PBEsol (partly with r2SCAN force constants) + T-matrix and Boltzmann transport run on α-Ga2O3 (space group R-3c), interstitial Al, charge +3, no free-carrier scattering, 1e20 defects/cm³ (remark: the same calculation in r2SCAN missed its lab check on dopants that give free carriers; the defect's scattering is probably a little low) finished: average inverse relaxation time for phonon-defect scattering at 1.5 THz = 12 ns⁻¹, average inverse relaxation time for phonon-defect scattering at 2 THz = 43 ns⁻¹, average inverse relaxation time for phonon-defect scattering at 3 THz = 280 ns⁻¹, average inverse relaxation time for phonon-defect scattering at 4 THz = 160 ns⁻¹, average inverse relaxation time for phonon-defect scattering at 6 THz = 180 ns⁻¹, average inverse relaxation time for phonon-defect scattering at 8 THz = 220 ns⁻¹
HSE06 (partly with r2SCAN force constants) + T-matrix and Boltzmann transport run on IGZO (ZnInGaO4) (space group R3m), iron-on-gallium substitution, ordered model, charge +1, 4 unpaired electrons, no free-carrier scattering, 1e20 defects/cm³ (remark: the same calculation in r2SCAN missed its lab check on dopants that give free carriers; the defect's scattering is probably a little low; leaves out scattering by the defect's spin or reorientation; the change in the bonds probably reaches beyond the atoms calculated; the real, disordered material conducts heat much less well) finished: average inverse relaxation time for phonon-defect scattering at 1 THz = 0.053 ns⁻¹, average inverse relaxation time for phonon-defect scattering at 1.5 THz = 0.23 ns⁻¹
PBEsol (partly with r2SCAN force constants) + T-matrix and Boltzmann transport run on cubic boron monophosphide, aluminum interstitial, charge +2, 1 unpaired electron, no free-carrier scattering, 1e20 defects/cm³ (remark: the same calculation in r2SCAN missed its lab check on dopants that give free carriers; leaves out scattering by the defect's spin or reorientation; from a small supercell, whose images affect the defect strongly; sensitive to a small gap between the defect's levels) finished: average inverse relaxation time for phonon-defect scattering at 1.5 THz = 0.062 ns⁻¹, average inverse relaxation time for phonon-defect scattering at 2 THz = 0.21 ns⁻¹, average inverse relaxation time for phonon-defect scattering at 3 THz = 1.3 ns⁻¹, average inverse relaxation time for phonon-defect scattering at 4 THz = 5.9 ns⁻¹, average inverse relaxation time for phonon-defect scattering at 6 THz = 89 ns⁻¹, average inverse relaxation time for phonon-defect scattering at 8 THz = 130 ns⁻¹
HSE06 (partly with r2SCAN force constants) + T-matrix and Boltzmann transport run on zinc-blende ZnSe (space group F-43m), vacancy on Se's site, charge +2, no free-carrier scattering, 1e20 defects/cm³ (remark: the same calculation in r2SCAN missed its lab check on dopants that give free carriers; the defect's scattering is probably a little low; a lower structure may have been missed; this charge state may not be the stable one) finished: average inverse relaxation time for phonon-defect scattering at 0.5 THz = 0.44 ns⁻¹, average inverse relaxation time for phonon-defect scattering at 1 THz = 10 ns⁻¹, average inverse relaxation time for phonon-defect scattering at 1.5 THz = 77 ns⁻¹, average inverse relaxation time for phonon-defect scattering at 2 THz = 95 ns⁻¹, average inverse relaxation time for phonon-defect scattering at 3 THz = 110 ns⁻¹
r2SCAN + T-matrix and Boltzmann transport run on 4H-carborundum (space group P63mc), aluminum-on-carbon substitution, 4H polytype, hexagonal (h) C site, charge +4, 1 unpaired electron, Al relaxed off the site, like an interstitial beside a vacancy, no free-carrier scattering, 1e20 defects/cm³ (remark: this method missed its lab check on dopants that give free carriers; the defect's scattering is probably a little low; leaves out scattering by the defect's spin or reorientation; rough, as its electronic state depends on the k-points) finished: average inverse relaxation time for phonon-defect scattering at 2 THz = 2.1 ns⁻¹, average inverse relaxation time for phonon-defect scattering at 3 THz = 16 ns⁻¹, average inverse relaxation time for phonon-defect scattering at 4 THz = 100 ns⁻¹, average inverse relaxation time for phonon-defect scattering at 6 THz = 320 ns⁻¹, average inverse relaxation time for phonon-defect scattering at 8 THz = 200 ns⁻¹, average inverse relaxation time for phonon-defect scattering at 12 THz = 210 ns⁻¹
HSE06 (partly with r2SCAN force constants) + T-matrix and Boltzmann transport run on zinc-blende Ge0.5Si0.5, cadmium-on-silicon substitution, ordered model, charge -2, no free-carrier scattering, 1e20 defects/cm³ (remark: the same calculation in r2SCAN missed its lab check on dopants that give free carriers; the real, disordered material conducts heat much less well) finished: average inverse relaxation time for phonon-defect scattering at 0.5 THz = 0.032 ns⁻¹, average inverse relaxation time for phonon-defect scattering at 1 THz = 0.78 ns⁻¹, average inverse relaxation time for phonon-defect scattering at 1.5 THz = 18 ns⁻¹, average inverse relaxation time for phonon-defect scattering at 2 THz = 170 ns⁻¹, average inverse relaxation time for phonon-defect scattering at 3 THz = 110 ns⁻¹, average inverse relaxation time for phonon-defect scattering at 4 THz = 78 ns⁻¹